Within rev-vdW-DF2, N2O adsorbed on the Mo(110) surface at an ethylbenzene precoverage of 1.7 nm⁻² (1.75 nm² cell, PhEt: ethylbenzene) (remark: it may split as it lands; the search may have missed a lower arrangement of the layer) is found to have a d(N_ads–Mo_surf), shortest of 2.02 angstrom, a d(O_ads–Mo_surf), shortest of 2.03 angstrom, an intra-adsorbate N–N bond length of 1.32 angstrom and an adsorbate N–O bond length of 1.53 angstrom.
rutile TiO2 with 1 Nd for Ti and 1 Ta for Ti in 16 formula units (lowest arrangement found, stress-free, space group Cm) was studied in GGA-PBEsol (remark: not checked against measurements; the rutile cell is partly reconstructed; the rutile cell can't hold a distortion that may lower it; 4f levels left out), where its calculated energy gap equals 1.92 eV.
Within r²SCAN, S migration by the interstitial mechanism in AuAl2 (space group Fm-3m) (at rest S takes a site of Au and pushes that atom out, at the highest saddle for diffusion in three dimensions, S next to 2 Al and 2 Au, host Al displaced off the lattice sites) (remark: rough, from a coarse k-mesh) is found to have a relaxation volume ΔV_rel of 24.0 Å³.
Within harmonic transition-state theory on rev-vdW-DF2, the reaction Al(N(CH3)3)* → Al* + N(CH3)3* on Rh(111) precovered with 9.9 AlCl per nm² (supercell area of 1.01 nm²) (remark: this method missed its lab check on clean surfaces' barriers; the surface itself rearranges; the layer rearranges into a higher form than its reference, and a lower one may exist; an adsorbed state may be short-lived; the saddle has no imaginary mode on a rigid slab) is found to have a base-10 logarithm of the forward reaction rate constant in s⁻¹ at 200 °C of 7.8, a base-10 logarithm of the forward reaction rate constant in s⁻¹ at 300 °C of 8.8 and a base-10 logarithm of the forward reaction rate constant in s⁻¹ at 400 °C of 9.5.
Ge at the Si position complexed with the H interstitial in 4H-carborundum (Si_k site, net magnetic moment 1 μB when the charge is 0 and 0 μB when it is -1) was studied in HSE (remark: one charge is never the lowest (negative U); the pair isn't bound at some charges), where its configuration coordinate displacement ΔQ for the 0/-1 transition equals 1.10 amu^½ Å and its ΔR_max between charge states 0 and -1 equals 0.18 angstrom.
Au on Si's site next to S on Si's site in diamond cubic Si (space group Fd-3m) (net spin 2 μB at charge +1 and 1 μB at charge 0) was studied in HSE (remark: the spin is unsure; from an extrapolated curve; such barriers missed their lab check, and real ones can be far lower), where its classical electron trapping barrier from configuration-coordinate potential energy curves, defect charge +1 before capture equals 0.43 eV and its classical hole-capture energy barrier from the crossing of the configuration-coordinate curves, initial charge 0 equals 0.19 eV.
H_i near a-SiO2 on β-Ga2O3(-201) (5.9 Å deep in the amorphous SiO2 measured from interface #2, number of bonds: 1 to O for charge +1 e, 1 to Si for charge -1 e) was studied in r²SCAN (remark: one site in one model; one charge is only metastable; its depth differs with its charge; the same calculation in HSE06 missed its lab check), where its Fermi-level position of the +1/0 charge-state crossover above the β-Ga2O3 VBM equals 4.13 eV.
Within harmonic transition-state theory on r2SCAN+rVV10//rev-vdW-DF2, the reaction TiCp2* → Ti(Cp)* + (Cp)* on Si/Ti-terminated C54-TiSi2(131) (axes a < b < c) (remark: the same calculation in rev-vdW-DF2 missed its lab check on barriers; an adsorbate's ring lies on the surface, and has nearly left its metal) is found to have a base-10 logarithm of the forward reaction rate constant in s⁻¹ at 200 °C of 3.7, a base-10 logarithm of the forward reaction rate constant in s⁻¹ at 300 °C of 5.3 and a base-10 logarithm of the forward reaction rate constant in s⁻¹ at 400 °C of 6.4.